NaCdPbSb (F-43m, cubic) / vdW-DF3-opt2 / computed band gap 0.0 eV